| Crystal | Space group | Method | ΔH$_{f}$ [eV/atom] |
|---|---|---|---|
| GeNb$_{5}$WSeS$_{6}$ | Pm, #6 | r2SCAN meta-GGA | -0.99 |
| C1b MnPtSb | - | r2SCAN meta-GGA | -0.61 |
| Zn30PtTe24S5 | C2 | HSEsol | -0.58 |
| SrCaMgTeO$_{6}$ | Pc, #7 | r2SCAN meta-GGA | -2.54 |
| Ta$_{2}$MnAl$_{3}$ | P6$_{3}$/mmc, #194 | r2SCAN meta-GGA | -0.36 |
| Ba$_{7}$Ca$_{8}$CdO$_{16}$ | Pmn2$_{1}$, #31 | r2SCAN0 | -2.79 |
| MgPtIn | F-43m, #216 | r2SCAN meta-GGA | -0.68 |
| MnFe$_{3}$Ga$_{2}$ | C2/c, #15 | r2SCAN meta-GGA | -0.09 |